Simulation summary

compound & space group & case & functional & remark & result \\
\hline
orthorhombic scandium platinum germanide ScPtGe(001) surface & #62 & 7.4 Å thin film & GGA-PBEsol & - & DOS near E$_F$ (about ±0.2 eV) 0.545 states/eV per atom \\
tetragonal Sr-Y-Zn compound Sr$_3$YZn$_4$ & #123 & neutral V$_{\mathrm{Zn}}$ (8-fold site), 32-atom supercell & r2SCAN+SOC & - & DOS near E$_F$ (about ±0.4 eV) 0.667 states/eV per atom \\
YScIn2N4 & P4mm & (110) surface, 11.7 Å film & GGA-PBEsol & - & surface formation energy 0.93 J/m^2 \\
trigonal InSb$_5$Te$_9$ & #156 & neutral In$_{\mathrm{Sb}}$ (site 3 of 5), 45-atom supercell & rMGGAC & - & theoretical largest spacing between adjacent energy levels near the Fermi level 0.332 eV; theoretical E$_{gap}$ (HOMO-LUMO) 0.332 eV \\
tetragonal Zr-Pt-Ga compound Zr$_2$PtGa$_2$(100) surface & #127 & 6.5 Å thin film & HSE06 & - & theoretical E$_g$ 0.00 eV \\
Sr3As2 & Immm & - & HSE06 & - & unit cell dimension a 4.613 Å; unit cell dimension b 6.000 Å; c 14.60 Å; mass density 3.392 g cm⁻³; average nearest-neighbour interatomic distance 3.107 Å; shortest interatomic contact 3.093 Å \\
half-Heusler ScNiBi & F-43m & Te substituting for Bi, 1 in 8 & WC & - & theoretical largest spacing between adjacent energy levels near the Fermi level 0.296 eV; theoretical E$_{gap}$ (HOMO-LUMO) 0.000 eV \\
trigonal lanthanum platinum palladium silicide LaPt$_2$PdSi$_2$ & #164 & - & r2SCAN+SOC & - & formation enthalpy -1.01 eV per atom \\
tetragonal Sc-Zn-Al compound Sc$_2$Zn$_2$Al & #127 & - & r²SCAN & - & unit cell dimension a 6.732 Å; c 4.068 Å; mass density 4.462 g cm⁻³; average nearest-neighbour interatomic distance 2.630 Å; shortest interatomic contact 2.468 Å \\
tetragonal calcium rhodium germanide CaRh$_2$Ge$_2$(100) surface & #139 & 4.1 Å thin film & LDA & - & E$_{vac}$ − E$_F$ 4.50 eV \\
tetragonal Nb-Pd compound NbPd$_4$ & #87 & - & vdW-DF2 & - & DOS near E$_F$ (about ±0.4 eV) 0.759 states/eV per atom \\
monoclinic Al$_6$As$_5$P & #8 & - & GGA-PBEsol & - & static dielectric constant ε$_0$ 11.4 \\
orthorhombic Pt-Zn-Al compound Pt$_5$ZnAl$_2$ & #65 & neutral V$_{\mathrm{Zn}}$, 32-atom supercell & GGA-PBEsol & - & DOS near E$_F$ (about ±0.4 eV) 0.341 states/eV per atom \\
rhombohedral lithium lanthanum tantalum oxide LiLa$_2$TaO$_6$(11$\bar{2}$0) surface & #148 & 8.5 Å thin film & HISS+SOC & doubtful: the cells may differ in a second way, such as a distortion that only some of them made, so their differences needn't come from the stated change & IP 7.78 eV \\
tetragonal Zr-V-Rh compound ZrVRh$_6$ & #123 & Mo$_{\mathrm{V}}$, 1 of 4 replaced & r²SCAN & - & unit cell dimension a 3.855 Å; c 7.740 Å; mean dopant–neighbour distance over the 12 closest atoms 2.688 Å; change in cell volume per atom 0.517 % \\
hexagonal La-Y-Pd-Al compound LaYPd$_4$Al$_2$ & #187 & neutral Pd$_{\mathrm{i}}$, 32-atom supercell & GGA-PBEsol & - & DOS near E$_F$ (about ±0.4 eV) 0.539 states/eV per atom \\
monoclinic InAl$_3$As$_3$Sb(010) surface & #8 & 10.4 Å thin film & mBEEF & - & conduction band minimum below the vacuum level 4.37 eV \\
orthorhombic Zr$_3$GeO(110) surface & #63 & 10.1 Å thin film & LDA & - & E$_{vac}$ − E$_F$ 3.81 eV \\
monoclinic lanthanum yttrium indium telluride LaY$_2$In$_3$Te$_6$ & #12 & Cl$_{\mathrm{Te}}$ (site 2 of 2), 1 of 18 replaced & r²SCAN & - & substitution energy E$_{sub}$ -0.34 eV \\
cubic V-Rh-Pt compound V$_6$RhPt & #200 & - & GGA-PBEsol & - & DOS near E$_F$ (about ±0.4 eV) 1.116 states/eV per atom \\
monoclinic K-Na-Zn-Sn compound K$_3$NaZn$_2$Sn$_2$ & #6 & neutral V$_{\mathrm{K}}$ (site 3 of 3), 32-atom supercell & r²SCAN & - & average outward displacement of the defect's nearest neighbors -0.094 Å; greatest distance moved by any host atom 0.777 Å \\
monoclinic Ir-Cu-Al compound Ir$_2$Cu$_3$Al$_5$ & #12 & Pd$_{\mathrm{Cu}}$ (10-fold site), 1 of 12 replaced & r2SCAN+SOC & doubtful: it includes the strain energy of another functional's geometry & substitution energy E$_{sub}$ -0.86 eV \\
V3Rh5 & Amm2 & - & optB88-vdW & - & DOS near E$_F$ (about ±0.4 eV) 1.030 states/eV per atom \\
tetragonal Mn-Ni-Al compound Mn$_2$NiAl$_3$(110) surface & #123 & 5.9 Å thin film & HSE06 & - & magnetic moment 1.29 Bohr magnetons per atom \\
tetragonal iron aluminum boride Fe$_5$Al$_3$B$_2$ & #127 & O$_{\mathrm{B}}$, 25% O-doped & PBEsol+DMFT & - & max. long-lived d moment (PM state) 2.149 Bohr magnetons; instantaneous d-shell moment (maximum over sites) 2.526 Bohr magnetons \\
orthorhombic ZrGe$_2$Si$_3$N$_8$ & #44 & neutral Zr$_{\mathrm{Ge}}$, 28-atom supercell & r²SCAN & - & average outward displacement of the defect's nearest neighbors 0.122 Å; greatest distance moved by any host atom 0.169 Å \\
tin selenide SnSe$_2$ & - & ultrathin sheet & rSCAN & - & IP 6.42 eV \\
stannite Cu$_2$CdSnS$_4$ & #121 & Cr$_{\mathrm{Cd}}$, 1 of 4 replaced & r²SCAN & - & unit cell dimension a 5.589 Å; c 10.73 Å; mean dopant–neighbour distance over the 4 closest atoms 2.407 Å; change in cell volume per atom -1.244 % \\
orthorhombic niobium molybdenum silicide Nb$_2$Mo$_3$Si$_{10}$(001) surface & #69 & 11.4 Å thin film & TM & doubtful: it includes the strain energy of another functional's geometry & surface formation energy 2.42 J/m^2 \\
trigonal BaHfAs$_2$O$_8$ & #147 & Bi$_{\mathrm{As}}$, 1 of 6 replaced & HSE06 & doubtful: it includes the strain energy of another functional's geometry & substitution energy E$_{sub}$ 3.98 eV \\
tetragonal HfZr$_3$CN$_3$ & #99 & Pb$_{\mathrm{Zr}}$ (next to 6 N), 1 of 12 replaced & HSE06 & doubtful: it includes the strain energy of another functional's geometry & substitution energy E$_{sub}$ 7.21 eV \\
Cu4Zn2Si2S6TeSe & Pm & - & vdW-DF & doubtful: it includes the strain energy of another functional's geometry & mixing energy relative to Cu$_2$ZnSiS$_3$Te and Cu$_2$ZnSiS$_3$Se in the Cc structure 0.089 meV atom⁻¹ \\